Simulation summary

Crystal	System	Theory	Remark	Segregation energy at the most stable site, relative to a substitutional site in bulk NiSi (negative = favorable segregation) [eV]
Al substituting for Ni at the coincidence interface of Pnma NiSi(010) with Ta-terminated WC-type TaN(0001)	one solute atom per 1.42 nm², matched at 5:19 surface cells, rotated by 7.4°, TaN strained by 3.5% and -3%	RPBE	not checked against measurements; an idealized interface, with no sites tried inside the TaN	-1.65